{"compound": "a-InGaZnO4 surface at a coverage of 6.9 OH/nm²", "system": "band of the O-H stretch of weakly hydrogen-bonded OH bonded to Ga (one mode per cell) at the reacting site after the step O-HfCl3* + H2O → O-HfCl2(OH)* + HCl (earlier: HfCl4 binds at O-H and loses Cl as HCl), simulation cell of 1.2 nm²", "method": "rev-vdW-DF2", "remark": "one small patch, and a learned potential made the glass; other bonds also changed, which the equation doesn't show; the product may have lower forms", "mean bond distance of the stretching bonds [Å]": 0.979}
{"compound": "amorphous HfO2 with 6.7 OH per nm²", "system": "band of the O-H stretch of OH bonded to Hf (one mode per cell) at the reacting site before the step O-H* + SiMe3(NMe2) → O-SiMe3* + HNMe2, 1.2 nm² cell", "method": "PBEsol", "remark": "one small patch, and a learned potential made the glass", "mean bond distance of the stretching bonds [Å]": 0.969}
{"compound": "clean (110) surface of molybdenum", "system": "band of the C-H stretch of CH bonded to two C and two Mo (the lower in wavenumber of 2 such; one mode per cell) at the reacting site after the step C5H5* → C5H4* + H* (earlier: Cp is adsorbed alone), simulation cell of 1.1 nm²", "method": "PBEsol", "remark": "the product may have lower forms", "mean bond distance of the stretching bonds [Å]": 1.134}
{"compound": "Ru(0001) with a (2×2) O adlayer at quarter-monolayer coverage in hcp hollows", "system": "band of the W-F stretch of F bonded to W (one mode per cell) at the reacting site after the step WF6 → WF5* + F*, simulation cell of 1.0 nm²", "method": "r2SCAN+rVV10", "remark": "the product may have lower forms", "mean bond distance of the stretching bonds [Å]": 1.873, "bond-parallel Cartesian force constant k∥ between the two bonded atoms [eV/Å²]": 23.6}
{"compound": "α-cristobalite SiO2(101) with 4.9 single silanols per nm²", "system": "band of the O-H stretch of weakly hydrogen-bonded OH bonded to Si (the highest in wavenumber of 3 such; 2 modes per cell) at the reacting site after the step Zr-O-H* + HfCl4 → Zr-O-HfCl3* + HCl (earlier: ZrCl4 binds at O-H and loses Cl as HCl, then H2O replaces the grafted group's Cl with OH, releasing HCl (three times)), 1.6 nm² cell", "method": "rev-vdW-DF2", "remark": "the product may have lower forms", "mean bond distance of the stretching bonds [Å]": 0.977}
{"compound": "clean (2 × 1) Si(001) surface", "system": "band of the symmetric Si-Cl stretch of Cl bonded to Si (mixed with the motion of the slab's own bonds; Si-Si stretch of Si bonded to three Cl and Si; the lower in wavenumber of 2 such; one mode per cell) at the reacting site after the step SiHCl3(g) → SiCl3* + H* (at the two atoms of one dimer (bare Si and bare Si)), simulation cell of 2.4 nm²", "method": "PBEsol", "remark": "the product may have lower forms", "mean bond distance of the stretching bonds [Å]": 2.056}
{"compound": "clean (111) surface of rhodium", "system": "band of the symmetric In-C stretch of CH3 bonded to In (one mode per cell) at the reacting site after the step InMe3 → InMe2* + Me*, simulation cell of 1.0 nm²", "method": "r2SCAN+rVV10", "remark": "the product may have lower forms", "mean bond distance of the stretching bonds [Å]": 2.199, "bond-parallel Cartesian force constant k∥ between the two bonded atoms [eV/Å²]": 7.0}
{"compound": "4H-SiC(0001), with one OH on each top Si atom", "system": "band of the O-H stretch of hydrogen-bonded OH bonded to Si (11 modes per cell) at the reacting site before the step O-H* + HfCl4 → O-HfCl3* + HCl, 1.0 nm² cell", "method": "r2SCAN+rVV10", "remark": "an idealized termination", "mean bond distance of the stretching bonds [Å]": 0.971, "bond-parallel Cartesian force constant k∥ between the two bonded atoms [eV/Å²]": 45.4, "HB length (H...O) [Å]": 2.14}
{"compound": "β-Si3N4(0001) with NH2 and NH coverages of 6.0 and 6.0 nm⁻²", "system": "band of the antisymmetric N-C stretch of CH3 bonded to N (2 modes per cell) at the reacting site before the step N-Hf(NH2)(NMe2)2* + NH3 → N-Hf(NH2)2(NMe2)* + HNMe2 (earlier: Hf(NMe2)4 binds at N-H and loses NMe2 as HNMe2, then NH3 replaces the grafted group's NMe2 with NH2, releasing HNMe2), simulation cell of 1.5 nm²", "method": "PBEsol", "mean bond distance of the stretching bonds [Å]": 1.442}
{"compound": "SH/H-terminated Ge(100)-(2×1) (one of each per dimer, all SH on the same side of the dimer row)", "system": "band of the Ge-S stretch of S bonded to Ge and Hf (mixed with the Hf-S stretch of S bonded to Ge and Hf; one mode per cell) at the reacting site after the step S-H* + Hf(NMe2)4 → S-Hf(NMe2)3* + HNMe2, simulation cell of 1.3 nm²", "method": "r2SCAN+rVV10", "remark": "the product may have lower forms", "mean bond distance of the stretching bonds [Å]": 2.219, "bond-parallel Cartesian force constant k∥ between the two bonded atoms [eV/Å²]": 10.5, "weight of the assigned motion in the band [%]": 75}
{"compound": "clean (111) surface of aluminum", "system": "band of the antisymmetric C-H stretch of CH3 bonded to Si (the lower in wavenumber of 2 such; 4 modes per cell) at the reacting site after the step SiMe3(NMe2) → SiMe3* + NMe2*, simulation cell of 1.1 nm²", "method": "r2SCAN+rVV10", "remark": "the product may have lower forms", "mean bond distance of the stretching bonds [Å]": 1.095, "bond-parallel Cartesian force constant k∥ between the two bonded atoms [eV/Å²]": 29.7}
{"compound": "diamond(111), with one H on each top C atom", "system": "band of the C-H stretch of CH bonded to three C (the lower in wavenumber of 2 such; one mode per cell) at the reacting site after the step C-H* + Hf(NMe2)4 → C-Hf(NMe2)3* + HNMe2, 0.9 nm² cell", "method": "PBEsol", "remark": "the product may have lower forms", "mean bond distance of the stretching bonds [Å]": 1.123}